compound	system	functional	remark	result
pristine (10-10) face of AlN	ordered monolayer of the carboxylic acid C19H38O2 (R-COOH → RCOO* + H*, R = octadecyl, H* on a surface anion), 3.24 molecules/nm², 1 per cell	BEEF-vdW on rev-vdW-DF2 geometries	not checked against measurements	reaction energy per molecule (from the uncoated surface and the gas, negative if favourable) -5.56 eV
clean Ag(111) single-crystal surface	ordered monolayer of the alkyne C6H10 (R-C≡CH → RCC* + ½ H2, R = butyl), 4.63 molecules/nm², 1 per cell	rev-vdW-DF2	not checked against measurements	reaction energy per molecule (from the uncoated surface and the gas, negative if favourable) -0.33 eV; reaction energy per area (from the uncoated surface and the gas, negative if favourable) -1.5 eV/nm²; work function of the uncoated surface 4.77 eV
bare Ir(111)	ordered monolayer of C6H6O (R-OH → RO* + ½ H2, R = phenyl), 4.49 molecules per nm², 2 per cell	BEEF-vdW on rev-vdW-DF2 geometries	not checked against measurements; a thicker slab probably binds a little more strongly	reaction energy per molecule (from the uncoated surface and the gas, negative if favourable) 0.19 eV
pristine (100) face of ZrN	ordered monolayer of the thiol C4H10S (R-SH → RS* + ½ H2, R = butyl), 3.18 molecules/nm², 1 per cell	r²SCAN+rVV10 on rev-vdW-DF2 geometries	not checked against measurements	reaction energy per molecule (from the uncoated surface and the gas, negative if favourable) -2.37 eV; work function of the uncoated surface 2.28 eV
clean Cu(110) single-crystal surface	ordered monolayer of the phosphonic acid C18H39O3P (R-PO(OH)2 → RPO3H* + ½ H2, R = octadecyl), 3.19 molecules/nm², 2 per cell	BEEF-vdW on rev-vdW-DF2 geometries	not checked against measurements; a thicker slab binds a little more weakly	reaction energy per molecule (from the uncoated surface and the gas, negative if favourable) -2.52 eV
clean Al(111) single-crystal surface	ordered monolayer of the phosphonic acid C6H6F9O3P (R-PO(OH)2 → RPO3H* + ½ H2, R = 1H,1H,2H,2H-perfluorohexyl), 2.9 molecules/nm², 1 per cell	BEEF-vdW on rev-vdW-DF2 geometries	not checked against measurements; a thicker slab binds a little more weakly	reaction energy per molecule (from the uncoated surface and the gas, negative if favourable) -2.64 eV
bare tetragonal SrTiO3(001), SrO-ended	ordered monolayer of the carboxylic acid C5H10O2 (R-COOH → RCOO* + H*, R = butyl, H* on a surface anion), 3.3 molecules/nm², 1 per cell	r²SCAN+rVV10 on rev-vdW-DF2 geometries	not checked against measurements	reaction energy per molecule (from the uncoated surface and the gas, negative if favourable) -2.72 eV
clean Au(111) single-crystal surface	ordered monolayer of the thiol C6H5F9S (R-SH → RS* + ½ H2, R = 1H,1H,2H,2H-perfluorohexyl), 2.29 molecules/nm², 1 per cell	rev-vdW-DF2	not checked against measurements; without the metal adatoms that real thiolates bind; without the herringbone reconstruction	reaction energy per molecule (from the uncoated surface and the gas, negative if favourable) -1.07 eV; reaction energy per area (from the uncoated surface and the gas, negative if favourable) -2.4 eV/nm²
bare α-Al2O3(1-102)	ordered monolayer of the phosphonic acid C12H27O3P (R-PO(OH)2 → RPO3H* + H*, R = dodecyl, H* on a surface anion), 2.74 molecules per nm², 2 per cell	r²SCAN+rVV10 on rev-vdW-DF2 geometries	not checked against measurements; protons moved, so the layer isn't quite the equation's product	reaction energy per molecule (from the uncoated surface and the gas, negative if favourable) -5.18 eV
(0001)-oriented alpha-quartz SiO2 substrate with 9.7 geminal surface hydroxyls per nm²	ordered monolayer of the silanetriol C11H27NO3Si (O-H* + R-Si(OH)3 → O-Si(OH)2R* + H2O, R = 11-aminoundecyl), 3.25 molecules/nm², 2 per cell	optB88-vdW on rev-vdW-DF2 geometries	not checked against measurements; the silanes aren't cross-linked	reaction energy per molecule (from the uncoated surface and the gas, negative if favourable) -1.88 eV
bare rutile TiO2(110)	ordered monolayer of the phosphonic acid C11H25O4P (R-PO(OH)2 → RPO3H* + H*, R = 11-hydroxyundecyl, H* on a surface anion), 5.23 molecules per nm², 2 per cell	optB88-vdW on rev-vdW-DF2 geometries	not checked against measurements; sensitive to the slab's thickness; not every molecule is bonded to the surface; protons moved, so the layer isn't quite the equation's product	reaction energy per molecule (from the uncoated surface and the gas, negative if favourable) -3.38 eV
bare θ-TaN(0001), ending in Ta	ordered monolayer of the carboxylic acid C19H38O2 (R-COOH → RCOO* + ½ H2, R = octadecyl), 5.38 molecules per nm², 2 per cell	optB88-vdW on rev-vdW-DF2 geometries	not checked against measurements; the uncoated surface has a lower, rebuilt form; a carboxylate has bent over, and binds through its carbon too	reaction energy per molecule (from the uncoated surface and the gas, negative if favourable) -4.95 eV
pristine (10-10) face of GaN	ordered monolayer of the phosphonic acid C8H19O3P (R-PO(OH)2 → RPO3H* + H*, R = octyl, H* on a surface anion), 3.04 molecules/nm², 1 per cell	optB88-vdW on rev-vdW-DF2 geometries	not checked against measurements; protons moved, so the layer isn't quite the equation's product	reaction energy per molecule (from the uncoated surface and the gas, negative if favourable) -6.11 eV
bare rutile SnO2(110)	ordered monolayer of the sulfonic acid C8H18O3S (R-SO3H → RSO3* + H*, R = octyl, H* on a surface anion), 4.66 molecules/nm², 2 per cell	BEEF-vdW on rev-vdW-DF2 geometries	not checked against measurements; sensitive to the slab's thickness; not every molecule is bonded to the surface	reaction energy per molecule (from the uncoated surface and the gas, negative if favourable) -2.12 eV
pristine (100) face of MgO	ordered monolayer of the sulfonic acid C12H26O3S (R-SO3H → RSO3* + H*, R = dodecyl, H* on a surface anion), 3.25 molecules/nm², 2 per cell	BEEF-vdW on rev-vdW-DF2 geometries	not checked against measurements	reaction energy per molecule (from the uncoated surface and the gas, negative if favourable) -2.55 eV
clean Ta(110) single-crystal surface	ordered monolayer of the carboxylic acid C13H10O2 (R-COOH → RCOO* + ½ H2, R = biphenyl-4-yl), 5.21 molecules/nm², 2 per cell	BEEF-vdW on rev-vdW-DF2 geometries	not checked against measurements; a carboxylate has bent over, and binds through its carbon too	reaction energy per molecule (from the uncoated surface and the gas, negative if favourable) -2.38 eV
pristine (110) face of RuO2	ordered monolayer of the amine C6H7N (R-NH2 → RNH2*, R = phenyl), 2.55 molecules/nm², 1 per cell	BEEF-vdW on rev-vdW-DF2 geometries	not checked against measurements; r2SCAN+rVV10's magnetism here may be an artefact; without spin, though the layer may be magnetic	reaction energy per molecule (from the uncoated surface and the gas, negative if favourable) -1.73 eV
bare CoSi2(111), ending in a Si-Co-Si trilayer	ordered monolayer of the phosphonic acid C8H19O3P (R-PO(OH)2 → RPO3H* + ½ H2, R = octyl), 3.28 molecules per nm², 2 per cell	BEEF-vdW on rev-vdW-DF2 geometries	not checked against measurements; includes a rearrangement of the surface	reaction energy per molecule (from the uncoated surface and the gas, negative if favourable) -2.12 eV
bare Rh(111)	ordered monolayer of the alkyne C8H6 (R-C≡CH → RCC* + ½ H2, R = phenyl), 4.02 molecules per nm², 2 per cell	r²SCAN+rVV10 on rev-vdW-DF2 geometries	not checked against measurements	reaction energy per molecule (from the uncoated surface and the gas, negative if favourable) -2.66 eV; work function of the uncoated surface 5.25 eV
pristine (100) face of TiC	ordered monolayer of the carboxylic acid C5H10O2 (R-COOH → RCOO* + ½ H2, R = butyl), 4.29 molecules/nm², 2 per cell	optB88-vdW on rev-vdW-DF2 geometries	not checked against measurements	reaction energy per molecule (from the uncoated surface and the gas, negative if favourable) -1.57 eV
bare rutile GeO2(110)	ordered monolayer of the alcohol C4H10O (R-OH → RO* + H*, R = butyl, H* on a surface anion), 3.74 molecules/nm², 2 per cell	rev-vdW-DF2	not checked against measurements; sensitive to the slab's thickness; protons moved, so the layer isn't quite the equation's product	reaction energy per molecule (from the uncoated surface and the gas, negative if favourable) -1.72 eV; reaction energy per area (from the uncoated surface and the gas, negative if favourable) -6.4 eV/nm²
bare Ni(111)	ordered monolayer of the sulfonic acid C4H10O3S (R-SO3H → RSO3* + ½ H2, R = butyl), 4.81 molecules per nm², 1 per cell	r²SCAN+rVV10 on rev-vdW-DF2 geometries	not checked against measurements	reaction energy per molecule (from the uncoated surface and the gas, negative if favourable) -1.77 eV; work function of the uncoated surface 5.00 eV
unmodified HfO2(001) in the monoclinic phase	ordered monolayer of the thiol C6H5F9S (R-SH → RS* + H*, R = 1H,1H,2H,2H-perfluorohexyl, H* on a surface anion), 1.9 molecules/nm², 1 per cell	optB88-vdW on rev-vdW-DF2 geometries	not checked against measurements; the surface may rebuild to a lower form; includes a rearrangement of the surface	reaction energy per molecule (from the uncoated surface and the gas, negative if favourable) -2.50 eV
H-passivated Si(110) surface with one H per top-layer Si	ordered monolayer of the alkyne C8H6 (Si-H* + R-C≡CH → Si-CH=CHR*, R = phenyl), 4.79 molecules/nm², 2 per cell	BEEF-vdW on rev-vdW-DF2 geometries	not checked against measurements	reaction energy per molecule (from the uncoated surface and the gas, negative if favourable) -2.05 eV
clean wz-ZnO(10-10) surface	ordered monolayer of the phosphonic acid C6H2F5O3P (R-PO(OH)2 → RPO3H* + H*, R = pentafluorophenyl, H* on a surface anion), 2.39 molecules/nm², 2 per cell	r²SCAN+rVV10 on rev-vdW-DF2 geometries	not checked against measurements; protons moved, so the layer isn't quite the equation's product	reaction energy per molecule (from the uncoated surface and the gas, negative if favourable) -3.91 eV
bare Pt(111)	ordered monolayer of the amine C4H11N (R-NH2 → RNH2*, R = butyl), 5 molecules per nm², 1 per cell	r²SCAN+rVV10 on rev-vdW-DF2 geometries	not checked against measurements	reaction energy per molecule (from the uncoated surface and the gas, negative if favourable) -1.37 eV; work function of the uncoated surface 5.84 eV
bare Pd(111)	ordered monolayer of the thiol C10H5F17S (R-SH → RS* + ½ H2, R = 1H,1H,2H,2H-perfluorodecyl), 3.81 molecules per nm², 1 per cell	optB88-vdW on rev-vdW-DF2 geometries	not checked against measurements; r2SCAN+rVV10's magnetism here may be an artefact	reaction energy per molecule (from the uncoated surface and the gas, negative if favourable) -2.57 eV
bare β-Ga2O3(010)	ordered monolayer of the carboxylic acid C19H38O2 (R-COOH → RCOO* + H*, R = octadecyl, H* on a surface anion), 1.46 molecules per nm², 1 per cell	r²SCAN+rVV10 on rev-vdW-DF2 geometries	not checked against measurements; the uncoated surface has a lower, rebuilt form	reaction energy per molecule (from the uncoated surface and the gas, negative if favourable) -4.79 eV
clean β-Mo2N(001) slab	ordered monolayer of the thiol C12H26S (R-SH → RS* + ½ H2, R = dodecyl), 5.54 molecules/nm², 1 per cell	rev-vdW-DF2	not checked against measurements; r2SCAN+rVV10's magnetism here may be an artefact; the uncoated surface has a lower, rebuilt form	reaction energy per molecule (from the uncoated surface and the gas, negative if favourable) -2.92 eV; reaction energy per area (from the uncoated surface and the gas, negative if favourable) -16.2 eV/nm²
pristine (110) face of RuAl	ordered monolayer of the thiol C12H26S (R-SH → RS* + ½ H2, R = dodecyl), 3.99 molecules/nm², 1 per cell	optB88-vdW on rev-vdW-DF2 geometries	not checked against measurements; r2SCAN+rVV10's magnetism here may be an artefact	reaction energy per molecule (from the uncoated surface and the gas, negative if favourable) -3.45 eV
pristine tetragonal W2N (001), isostructural with β-Mo2N	ordered monolayer of the carboxylic acid C9H18O2 (R-COOH → RCOO* + ½ H2, R = octyl), 5.46 molecules/nm², 1 per cell	rev-vdW-DF2	not checked against measurements; the uncoated surface has a lower, rebuilt form	reaction energy per molecule (from the uncoated surface and the gas, negative if favourable) -3.44 eV; reaction energy per area (from the uncoated surface and the gas, negative if favourable) -18.8 eV/nm²
bare NiAl(110)	ordered monolayer of the phosphonic acid C10H6F17O3P (R-PO(OH)2 → RPO3* + H2, R = 1H,1H,2H,2H-perfluorodecyl), 2.89 molecules per nm², 1 per cell	r²SCAN+rVV10 on rev-vdW-DF2 geometries	not checked against measurements	reaction energy per molecule (from the uncoated surface and the gas, negative if favourable) -3.02 eV; work function of the uncoated surface 4.88 eV